cubic CsK2Sb: calculated and measured properties

Band gap. Measurements give 1.0 eV (cubic, AlCu2Mn type, p-type). Calculations give 0.78 eV with LDA, 2.03 eV with HSE06+D3, 1.62 eV with HSE06, 0.91 eV with LDA (VWN), 1.51 eV with GW (G0W0@LDA), 1.49 eV with HSEsol, 2.23 eV with GW (G0W0@r2SCAN), 1.42 eV with SCAN+rVV10, 1.57 eV with r2SCAN, 1.05 eV with PBEsol, 2.07 eV with G0W0 with spin-orbit coupling, 1.86 eV with GW (G0W0@PBE), 1.71 eV with r2SCAN+rVV10 and 0.86 eV with PBE.

Lattice constant a. Measurements give 8.61 Å (DO3 type, cubic). Calculations give 8.647 Å with r2SCAN, 8.554 Å with PBEsol and 8.685 Å with HSE06.